Calculated properties

compound & symmetry & functional & undoped Seebeck coefficient with scattering by density of states (900 K) [μV/K] \\
\hline
MgCd4S5 & R3m & r²SCAN with spin–orbit coupling & -1007 \\